Simulation summary

## F_i defect in amorphous In-Zn oxide, cation ratio In:Zn = 1:3, fluoride site at q = -1, F–Zn bond lengths 2.06 and 2.10 Å, Fermi level at the CBM, referenced to ½F2
r²SCAN results
remark: a learned potential made the glass; not checked against measurements; one site in one model
E_f (q = -1): -2.52 eV